Simulation summary

According to r²SCAN, of the electrons alone, C₂InN₃ [Ama2] has a birefringence Δn of 0.626 and an optical index n of 2.175.
According to r²SCAN, of the electrons alone, cinnabar-type HgSe [P3₁21] has a birefringence Δn of 0.382 and an optical index n of 3.181. As measured, HgSe (F-43m) has a refractive index of 3.46 (at 589 nm).
At the r²SCAN, of the electrons alone, at long wavelengths level, BiIO₆Th [P2₁/c] shows a birefringence Δn of 0.124 and an optical index n of 2.244.
According to r²SCAN, of the electrons alone, at long wavelengths, KS₂Sb [C2/c] has a birefringence Δn of 0.708 and an optical index n of 2.307.
At the r²SCAN, of the electrons alone, at long wavelengths level, BNaO₅U [Cm] shows a birefringence Δn of 0.324 and an optical index n of 1.885.
According to r²SCAN, of the electrons alone, Cs2NaBiBr6 [I4/m] has a birefringence Δn of 0.007 and an optical index n of 1.834.
At the r²SCAN, of the electrons alone, at long wavelengths level, KCaBr3 [Cmcm] shows a birefringence Δn of 0.022 and an optical index n of 1.714.
At the r²SCAN, of the electrons alone, at long wavelengths level, stibioclaudetite (AsO₃Sb) shows a birefringence Δn of 0.135 and an optical index n of 2.055.